r2SCAN+D3(BJ) predicts that ScInAl2O6 in #8 has an effective mass of electrons of 0.38 m₀.
MS0 predicts that LiFeO2 in #141 (spins up-down-up-down) has a magnetization M of 0.0 μ_B/atom.